* hexagonal Ba5Ga5Sn (P-6m2), +1.2% (0001) biaxial strain: r2SCAN+D3(BJ) density of states within about 0.4 eV of the Fermi level 0.354 states/eV per atom, energy relative to the unstrained cell 2.103 meV/atom, mean in-plane stress, positive in tension 0.787 GPa
* tetragonal Au2Ag2Ga (P4/mbm): AM05 calculated band gap 0.00 eV
* rhombohedral Sn3Si3C8 (R3m): r2SCAN (remark: doubtful: the average over energy may be far from the value at the Fermi level itself, and can even change the other way) density of states within about 0.4 eV of the Fermi level 0.034 states/eV per atom
* rhombohedral Sc8AsP3S4 (R-3m): HSE06 density of states within about 0.4 eV of the Fermi level 0.299 states/eV per atom